Computed values

Compound, Symmetry, Theory, Result
Mg2HfZn6, #71, DFT-r2SCAN, EFG tensor eigenvalue V_zz for Mg 0.15 ×10²¹ V/m²; Mg-site field-gradient asymmetry parameter 0.80; absolute value of the nuclear quadrupole coupling constant of magnesium 0.740 MHz; highest ν_NQR(Mg) 0.202 MHz; EFG tensor eigenvalue V_zz for Hf 11.7 ×10²¹ V/m²; Hf-site field-gradient asymmetry parameter 0.86
Ca3Ni2In3, #12, DFT-r2SCAN, imaginary part of the interband dielectric function at 0.5 eV 68; imaginary part of the interband dielectric function at 0.75 eV 43; imaginary part of the interband dielectric function at 1 eV 32; imaginary part of the interband dielectric function at 1.25 eV 22; imaginary part of the interband dielectric function at 1.5 eV 17; imaginary part of the interband dielectric function at 2 eV 12